{"formula": "bare Cu(111) versus amorphous SiO2 with 4.1 OH per nm²", "case": "initial uptake of (cyclopentadienyl)trimethoxohafnium with no inhibitor, precursor at 10 Pa", "xc": "transition-state theory on r²SCAN+rVV10 (no better than guessing on published processes)", "remark": "this method missed its lab check on sticking probabilities; first steps on ideal surfaces, not a film's selectivity; one patch of a glass that a learned potential made; the limits are for a further step that takes 1 s or no time; the slab has a lower form; this approach missed its lab check on selectivity", "lower limit of log10 of the uptake-rate ratio Cu(111)/SiO2 at 250 °C": -2.5, "lower limit of log10 of the uptake-rate ratio Cu(111)/SiO2 at 350 °C": -3.9}